[r2SCAN+U+rVV10] monoclinic Mn3F8 (Cc): electron occupation of the 3d subshell per manganese atom = 4.9, normalized first moment of the occupied Mn 3d projected density of states about the VBM = -3.38 eV, electron occupation of the 2p subshell per fluorine atom = 5.6, normalized first moment of the occupied F 2p projected density of states about the VBM = -4.23 eV
[r2SCAN+rVV10] La6CoBi2 (Amm2): electron occupation of the 6s subshell per bismuth atom = 1.6, centroid of the occupied Bi 6s PDOS (E_F = 0) = -10.88 eV, electron occupation of the 6p subshell per bismuth atom = 3.6, centroid of the occupied Bi 6p PDOS (E_F = 0) = -2.53 eV
[DFT-r2SCAN] monoclinic InCr5Se8 (Cm): electron occupation of the 5s subshell per indium atom = 1.8, normalized first moment of the occupied In 5s projected density of states about the VBM = -3.61 eV, electron occupation of the 5p subshell per indium atom = 0.9, electron occupation of the 3d subshell per chromium atom = 4.7, normalized first moment of the occupied Cr 3d projected density of states about the VBM = -2.34 eV, electron occupation of the 4p subshell per selenium atom = 4.6
[DFT-r2SCAN] orthorhombic K3Na4Hg4 (Immm): electron occupation of the 3p subshell per potassium atom = 6.0, centroid of the occupied K 3p PDOS (E_F = 0) = -15.65 eV, electron occupation of the 5d subshell per mercury atom = 10, centroid of the occupied Hg 5d PDOS (E_F = 0) = -7.60 eV